Calculated properties

Crystal; Space group; Case; Functional; Result
4H-SiC; -; scandium atom occupying a silicon lattice site; r2SCAN; "width of the defect's emission band at half its height, at 300 K 0.40 eV; defect's Huang-Rhys factor 4.2"
Pb3Ta4O13; R3m; Pt on Ta's site; r2SCAN; "width of the defect's emission band at half its height, at 300 K 0.70 eV; defect's Huang-Rhys factor 16.1"
RhVO4; Cmcm; Ge on V's site; r2SCAN; width of the defect's emission band at half its height, at 300 K 0.16 eV